First-principles data

formula  symmetry  system  method  remark  result
MnWPt10  C2/m  -  PBEsol  not the ground state  spin polarization around the Fermi energy 7.62 %; shear modulus (VRH average) 96.49 GPa; aggregate Young's modulus Y (VRH) 259.3 GPa; largest normal-mode wavenumber at the simulation cell's Brillouin-zone center 217.8 cm^-1; maximum site-projected spin moment 3.811 μ_B; Voigt-Reuss-Hill Poisson ratio ν_VRH 0.344
monoclinic SrBiBS₄  #12  +2.4% biaxial strain in the (100) plane  r²SCAN  -  average volume per atom 24.5 Å3/atom